DFT results

The (11-20) surface of La2Cu2GeSn (space group P-6m2) (6.6 Å film) was studied in LDA, where its density of states within about 0.2 eV of the Fermi level equals 0.872 states/eV per atom.
the Mg-Hf-Au compound Mg<sub>3</sub>HfAu<sub>4</sub> (space group P4/mmm) was studied in r2SCAN+SOC, where its density of states within about 0.2 eV of the Fermi level equals 0.428 states/eV per atom.
Within PBEsol, the (1 0 0) facet of Mn-Fe-Al compound Mn<sub>2</sub>Fe<sub>5</sub>Al (space group I4/mmm) (7.7 Å film) is found to have a net magnetic moment of 1.47 μB/atom.
Within PBEsol+DMFT, V4PS8 (space group F-43m) is found to have a largest lasting moment of a d shell in the paramagnet of 0.566 μB and a largest instantaneous moment of a d shell of 1.869 μB.
Within r²SCAN, Si<sub>4</sub>C<sub>3</sub>Sn (space group R3m) is found to have a lattice constant a of 3.360 Å and a lattice constant c of 34.02 Å.
Neutral Se<sub>i</sub> in tin platinum selenide Sn<sub>4</sub>PtSe<sub>10</sub> (space group P-3m1) (45-atom cell, from the pure elements) was studied in HSE06 (remark: doubtful: it includes the strain energy of another functional's geometry), where its formation energy equals 1.71 eV.
Within r²SCAN, the (1 1 0) facet of Y-Rh-In compound Y<sub>3</sub>Rh<sub>2</sub>In (space group P4/mmm) (7.2 Å film) is found to have a mean distance to the nearest neighbour of 2.940 Å, a distance between the film's outermost nuclei of 4.950 Å and a shortest distance between two atoms of 2.753 Å.
Pb substituting for Nb in NbS (space group P3m1) (1 in 18) was studied in r2SCAN+SOC (remark: doubtful: it includes the strain energy of another functional's geometry), where its substitution energy equals 4.09 eV.
Within r²SCAN, Ba<sub>Rb</sub> (10-fold site) in ordered Rb<sub>2</sub>S<sub>0.5</sub>Se<sub>0.5</sub> (space group R-3m) (1 in 16) is found to have a lattice constant a of 5.617 Å, a lattice constant c of 27.48 Å, a mean distance from the doped site to its 10 nearest neighbours of 3.708 Å and a change in volume per atom of 1.187 %.
The (1 0 0) facet of Fe-Rh-Co compound FeRhCo<sub>2</sub> (space group I-4m2) (3.6 Å film) was studied in HSE06, where its calculated band gap equals 0.00 eV.
the (1 0 1) ordered Nb<sub>2</sub>W<sub>2.5</sub>Mo<sub>0.5</sub> surface (space group P4/mmm) (12.5 Å film) was studied in r2SCAN+SOC, where its density of states within about 0.2 eV of the Fermi level equals 0.738 states/eV per atom.
Within MACE-MPA-0 (machine-learned potential), Ti<sub>5</sub>Cr<sub>2</sub>C<sub>2</sub>N<sub>5</sub> (space group R3m) is found to have a formation energy of -1.18 eV/atom.
the (0 1 0) In<sub>2</sub>Ga<sub>2</sub>BAs<sub>5</sub> surface (space group Cm) (7.9 Å film) was studied in HSEsol, where its calculated band gap equals 1.46 eV.
Within optPBE-vdW, the Ta-Mo-Ir compound TaMo<sub>23</sub>Ir<sub>8</sub> (space group I-4m2) is found to have a density of states within about 0.4 eV of the Fermi level of 1.072 states/eV per atom.
Within r2SCAN+D3(BJ), a sheet of niobium selenide NbSe<sub>5</sub> (space group Cmcm) (2 layers) is found to have a mean distance to the nearest neighbour of 2.510 Å, a height between the outermost atoms of 11.54 Å and a mean spacing of the layers of 6.780 Å.
the silver bismuth oxide Ag<sub>2</sub>BiO<sub>3</sub> (space group Pc) was studied in SevenNet-0 (machine-learned potential), where its shear modulus (Hill average) equals 18.39 GPa, its Young's modulus (Hill average) equals 51.73 GPa, its Poisson's ratio (Hill average) equals 0.406, its longitudinal speed of sound in a polycrystal equals 3.773 km/s, its transverse speed of sound in a polycrystal equals 1.497 km/s and its elastic Debye temperature equals 200.7 K.